## CHC on W(110), simulation cell of 1.14 nm² in the surface plane
rev-vdW-DF2 results
work function (6.1 per nm²): 4.26 eV
mean Bader charge per adsorbate (6.1 per nm²): -1.36 e
work function (7.0 per nm²): 4.15 eV
mean Bader charge per adsorbate (7.0 per nm²): -1.34 e

## bare Cu(100) following nitrogen adsorption, 15.8 × 10¹⁴ cm⁻² N added, lateral cell area of 1.01 nm²
r2SCAN+rVV10 results
remark: a rebuilt layer, which a real surface needn't reach; this method missed its lab check on level shifts
work function: 4.87 eV
change in work function from the unmodified surface: 0.27 eV

## OH adlayer on the Si-terminated TiSi(210) surface (b < c < a), simulation cell of 0.97 nm² in the surface plane
rev-vdW-DF2 results
remark: the surface itself rearranges; lies above a mixture of thinner and denser layers in rev-vdW-DF2
work function (14.4 per nm²): 3.33 eV
mean Bader charge per adsorbate (14.4 per nm²): -0.79 e

## cubic ruthenium aluminide (RuAl) [Pm$\bar{3}$m], unsupported 1.04-nm-thick nanosheet with (100) faces, made, 7-atomic-layer slab, Al termination on both surfaces, ordered H overlayer adsorbed on the upper one at a coverage of 5.6 atoms/nm²
PBEsol on rescaled r2SCAN geometries results
remark: this method missed its lab check on elements' work functions
work function (mean of the top and bottom faces): 4.25 eV

## an adlayer of Cp on Mo(110), 1.75 nm² cell
rev-vdW-DF2 results
work function (4.0 per nm²): 3.76 eV
mean Bader charge per adsorbate (4.0 per nm²): -1.01 e

## cubic PtAl [P2$_{1}$3], unsupported 1.69-nm-thick nanosheet with (111) faces, made, 24 atomic planes, top and bottom surfaces differ, upper one terminated by Pt and cut 0.87 Å above the nearest underlying Al plane
RPBE on rescaled r2SCAN geometries results
remark: this method missed its lab check on elements' work functions
work function (mean of the top and bottom faces): 4.56 eV

## adlayer of EtCp on Si-terminated CoSi2(111), simulation cell of 1.49 nm² in the surface plane
rev-vdW-DF2 results
work function (0.7 per nm²): 4.51 eV
mean Bader charge per adsorbate (0.7 per nm²): -0.68 e
work function (1.3 per nm²): 4.13 eV
mean Bader charge per adsorbate (1.3 per nm²): -0.74 e
work function (2.0 per nm²): 3.88 eV
mean Bader charge per adsorbate (2.0 per nm²): -0.79 e

## W on Fe(100) in pseudomorphic registry, θ = 3 ML
r2SCAN+rVV10 results
work function: 4.74 eV
shortest distance from the first layer to substrate Fe: 2.55 Å
Bader charge per atom of the first layer: 0.11 e
magnitude of the top layer's Hirshfeld spin moment per atom: 0.04 μB
top layer's d-band centre relative to the Fermi level: 0.08 eV

## SiH/CoSi(100), Co/Si-terminated surface, simulation cell of 1.17 nm² in the surface plane
rev-vdW-DF2 results
remark: the surface itself rearranges
work function (13.7 per nm²): 4.58 eV
mean Bader charge per adsorbate (13.7 per nm²): 0.12 e
work function (14.5 per nm²): 4.55 eV
mean Bader charge per adsorbate (14.5 per nm²): 0.10 e

## Mg on W(100) in pseudomorphic registry, θ = 2 ML
r2SCAN+rVV10 results
remark: the slab's magnetism may be an artefact
work function: 3.50 eV
shortest distance from the first layer to substrate W: 2.85 Å
magnitude of the top layer's Hirshfeld spin moment per atom: 0.00 μB

## an adlayer of CN on N-terminated ε-TaN(10-11), 1.12 nm² cell
rev-vdW-DF2 results
remark: at best metastable in rev-vdW-DF2; a forced packing, past saturation; lies above a mixture of thinner and denser layers in rev-vdW-DF2
work function (11.6 per nm²): 8.67 eV
mean Bader charge per adsorbate (11.6 per nm²): -0.39 e

## NH$_{3}$ on Co(0001), simulation cell of 0.85 nm² in the surface plane
rev-vdW-DF2 results
work function (4.7 per nm²): 2.73 eV
mean Bader charge per adsorbate (4.7 per nm²): -0.01 e
work function (5.9 per nm²): 2.59 eV
mean Bader charge per adsorbate (5.9 per nm²): -0.03 e

## NH$_{2}$ adlayer on Si-terminated TaSi$_{2}$(10$\bar{1}$2), simulation cell of 1.53 nm² in the surface plane
rev-vdW-DF2 results
remark: the surface itself rearranges
work function (11.8 per nm²): 2.23 eV
mean Bader charge per adsorbate (11.8 per nm²): -0.76 e
work function (15.7 per nm²): 2.12 eV
mean Bader charge per adsorbate (15.7 per nm²): -0.78 e

## Ru [P63/mmc], free-standing 1.07 nm thick (0001) film, 5 atomic layers, with 7.9 F atoms/nm² adsorbed in an ordered layer on the top face
RPBE on rescaled r2SCAN geometries results
remark: this method missed its lab check on elements' work functions
work function (mean of the top and bottom faces): 5.47 eV

## orthorhombic nickel monosilicide (NiSi) [Pnma], unsupported 3.06-nm-thick nanosheet with (001) faces, made, 44 atomic layers thick, Si surface and Ni subsurface layers on each side, 0.59 Å apart before relaxation
PBEsol on rescaled r2SCAN geometries results
remark: this method missed its lab check on elements' work functions
work function: 4.55 eV

## initially bare Ir(111), after adsorbing 11.8 Br per nm², 0.76 nm² cell
rev-vdW-DF2//r2SCAN+rVV10 results
remark: a rebuilt layer, which a real surface needn't reach; r2SCAN+rVV10 missed its lab check on level shifts
work function: 6.25 eV
change in work function from the unmodified surface: 0.48 eV